BLYP predicts that orthorhombic O5 Ta2 (#59) has a computed widest band gap in the vicinity of the Fermi level of 2.434 eV and a computed energy of the lowest unoccupied state relative to the highest occupied state of 2.434 eV. As measured, O5 Ta2 (phase not stated) has a band gap of 4.0 eV (n-type).
r2SCAN+rVV10 predicts that a neutral indium-site vacancy (V_In) in tetragonal Al1 As4 Ga1 In2 (#115) (32-atom cell) has a computed widest band gap in the vicinity of the Fermi level of 0.726 eV and a computed energy of the lowest unoccupied state relative to the highest occupied state of 0.000 eV.
DFT-HSE06 predicts that gallium at the indium position (Ga_In) in monoclinic In1 N3 Sc2 (#10) (1 in 4) has a computed widest band gap in the vicinity of the Fermi level of 1.910 eV and a computed energy of the lowest unoccupied state relative to the highest occupied state of 1.910 eV.
DFT-PBEsol gives bismuth at the indium position (Bi_In) (site 3 of 3) in rhombohedral In7 Te10 (#155) (1 in 14) a computed widest band gap in the vicinity of the Fermi level of 0.909 eV and a computed energy of the lowest unoccupied state relative to the highest occupied state of 0.909 eV.
HISS gives a neutral gallium-site vacancy (V_Ga) in monoclinic Ga1 I2 (#12) (24-atom cell) a computed widest band gap in the vicinity of the Fermi level of 1.698 eV and a largest single-site spin moment (m_max) of 0.175 Bohr magnetons.
TASK predicts that neutral interstitial sulfur (S_i) in orthorhombic Mg1 S4 Y2 (#36) (42-atom cell) has a computed widest band gap in the vicinity of the Fermi level of 2.402 eV and a computed energy of the lowest unoccupied state relative to the highest occupied state of 2.402 eV. In the lab, undoped Mg1 S4 Y2 (monoclinic) shows a band gap of 2.38 eV.
TASK gives Si substituting for Al in Ga2AlPAs2 (C2) (1 in 6) a computed widest band gap in the vicinity of the Fermi level of 2.045 eV and a computed energy of the lowest unoccupied state relative to the highest occupied state of 0.000 eV.
M08-SO gives tetragonal Ba2 Bi1 K1 O1 (#123) a computed widest band gap in the vicinity of the Fermi level of 2.402 eV and a computed energy of the lowest unoccupied state relative to the highest occupied state of 2.402 eV.
DFT-r2SCAN predicts that Sb substituting for P (site 1 of 8) in In3Al5P8 (R3m) (1 in 24) has a computed widest band gap in the vicinity of the Fermi level of 1.070 eV and a computed energy of the lowest unoccupied state relative to the highest occupied state of 1.070 eV.
DFT-HSE06 predicts that a neutral Ge vacancy in CdIn2GeN4 (I-42m) (32-atom cell) has a computed widest band gap in the vicinity of the Fermi level of 1.102 eV, a computed energy of the lowest unoccupied state relative to the highest occupied state of 1.102 eV, a total spin magnetic moment of the cell of 4 Bohr magnetons and a largest single-site spin moment (m_max) of 0.617 Bohr magnetons.
B3PW91 gives a neutral selenium-site vacancy (V_Se) (site 1 of 2) in triclinic Cu3 K2 O12 Se4 (#2) (42-atom cell) (remark: doubtful) a computed widest band gap in the vicinity of the Fermi level of 2.119 eV, a computed energy of the lowest unoccupied state relative to the highest occupied state of 2.119 eV, a total spin magnetic moment of the cell of 4 Bohr magnetons and a largest single-site spin moment (m_max) of 0.738 Bohr magnetons.
DFT-PBEsol gives neutral interstitial hafnium (Hf_i) in orthorhombic Cs2 Hf1 Li2 Se4 (#21) (36-atom cell) a computed widest band gap in the vicinity of the Fermi level of 1.972 eV and a computed energy of the lowest unoccupied state relative to the highest occupied state of 0.117 eV.